Simulation summary

crystal & space group & method & result \\
\hline
trigonal Cd$_{2}$Zn$_{2}$PSe$_{2}$Br & P-3m1 & HSE06 & theoretical direct band gap 1.34 eV; theoretical band-gap energy (incl. SOC) 1.30 eV \\
LiNiAlO4 & P4122 & r2SCAN+U & incompressibility 163 GPa \\